DFT results

Within DD-PBE0 on HSE06 geometries, the (Li_Ga–Al_Ga) defect complex in gallium nitride (charge -1, spin 1/2, about C1 symmetry, nucleus: N with 4 Ga at 1.95 to 1.96 Å, 2.99 Å from the atom with the most spin, the lower in isotropic coupling's size of 2 such) is found to have a ¹⁴N Fermi contact hyperfine constant of 3.58 MHz, a ¹⁴N dipolar HFCC A_dip (A∥ = A_iso + 2A_dip) of 2.58 MHz, a ¹⁴N nuclear quadrupole coupling constant of 0.21 MHz and a net unpaired spin inside the atomic Voronoi polyhedron of 0.045 electrons.
An O atom (bonded to 3 In and 1 Ga; 3.08 Å from the defect) at interstitial H (charge -1; as H on metal; nearest metals In at 1.8 Å, In at 2.3 Å, Ga at 2.4 Å, Ga at 2.6 Å and Ga at 2.9 Å) in amorphous In-Ga oxide (In:Ga = 3:1) was studied in DFT (r2SCAN) (remark: such values missed their lab check; a learned potential made the glass; it may ionize in a larger cell; usually not the lowest form at this charge), where its C_Q(¹⁷O) equals -2.35 MHz and its quadrupolar asymmetry parameter ηQ equals 0.61.
the fcc Cu(111) / 1 atomic plane of rock-salt TiN(001) / fcc Cu(111) junction (lowest layer named first, shared in-plane supercell holding 5:3:5 surface cells, peak strain 2.3%, angle between close-packed rows across the lower interface 14°, across the upper 14°, metal on both sides oriented alike) was studied in RPBE (remark: the same calculation in r2SCAN missed its lab check; an idealized interface), where its work of adhesion Wad between the bottom Cu layer and the TiN equals 1.10 J m-2.
the gas-phase ligand exchange SiH(CH3)3 + SiH3N(CH3)2 → SiH(CH3)2(N(CH3)2) + SiH3CH3 was studied in ωB97X-D3(BJ), where its new Si–N bond length in the first product equals 1.73 Å, its Mayer bond order of the new Si-N bond in the first product equals 1.09, its Hirshfeld charge q(Si) in the first product equals 0.39 e, its d(Si–C) of the new bond in the second product equals 1.87 Å, its MBO of the newly formed Si–C bond in product 2 equals 1.10 and its partial atomic charge of silicon in the second product (Hirshfeld method) equals 0.31 e.
Within r²SCAN ΔSCF on r²SCAN+rVV10 geometries, a Co atom (in a molecule with no bond to the surface; bonded to 5 C and Co; one of 2 alike) of intact adsorbed dicobalt hexacarbonyl tert-butylacetylene on β-Si3N4 (0001) with surface densities of 6.0 nm⁻² for NH2 and 6.0 nm⁻² for NH (coverage = 0.67/nm2) (remark: not checked against measurements; less sure, as electrons probably drifted into a level that the hole pulls down; less sure for a transition metal in a compound) is found to have a core-level Co 2p3/2 binding-energy shift (relative to Co bonded to 5 C and Co in gaseous CCTBA) of -1.01 eV and a final-state (screening) part of the Co 2p3/2 shift (relative to Co bonded to 5 C and Co in gaseous CCTBA) of -0.79 eV.
Within rev-vdW-DF2, substitutional Pd at a site 2.2 Å below the Nb(110) surface (remark: this method missed its lab check on pure metals) is found to have a substitution energy E_sub (Pd on the Nb site, elemental solid reference states) of -0.34 eV and an energy change on moving the impurity to this site from an equivalent site 4.6 Å below the surface of 0.55 eV.
Within HSE06 ΔSCF on r²SCAN geometries, a Ga atom (neighbours O at 1.83, 1.83, 1.86 and 1.92 Å; nearest metal Ga at 2.74 Å; 2.32 Å from the defect) at an O vacancy (charge +2; the missing O was bonded to 2 Ga and 1 Zn; nearest metals Ga at 2.3 Å, Zn at 2.4 Å, Ga at 2.6 Å, Ga at 3.5 Å and Ga at 3.6 Å) in amorphous 1:4:1 indium-gallium-zinc oxide (remark: not checked against measurements; a learned potential made the glass; without the cell's charged background, about 0.2 eV higher per unit of positive charge) is found to have a Ga 2p XPS binding energy shift vs. the mean over Ga atoms in the defect-free film of 0.41 eV.
An O atom (neighbours Zn at 1.86 Å (which has 4 O), In at 2.07 Å (5 O), In at 2.09 Å (5 O); 1.98 Å from the defect) at an O vacancy (charge +2; the missing O was bonded to 2 In, 1 Ga and 1 Zn; nearest metals In at 2.5 Å, Zn at 2.5 Å, In at 2.6 Å, Ga at 3.1 Å and Ga at 3.1 Å) in amorphous 3:2:1 indium-gallium-zinc oxide was studied in LAK on r²SCAN geometries (remark: such values missed their lab check; a learned potential made the glass), where its C_Q(¹⁷O) equals 4.41 MHz and its quadrupolar asymmetry parameter ηQ equals 0.34.